SbS2 [#15] by PBEsol -> mean first-shell distance at the S site 2.557 Å
InSbS3 [#12] by r2SCAN+D3(BJ) -> mean first-shell distance at the S site 2.711 Å
VTa3S10 [#6] by PBEsol -> mean first-shell distance at the S site 2.498 Å
PtSbS3 [#12] by rev-vdW-DF2 -> mean first-shell distance at the S site 2.694 Å
NbMoS3 [P21/m] by PBE -> mean first-shell distance at the S site 2.513 Å
BiSbS3 [Cm] by PBE+D3(BJ) -> mean first-shell distance at the S site 2.822 Å
Sn3GeS4 [#8] by rev-vdW-DF2 -> mean first-shell distance at the S site 2.708 Å
LuLaS3 [#12] by r2SCAN -> mean first-shell distance at the S site 3.022 Å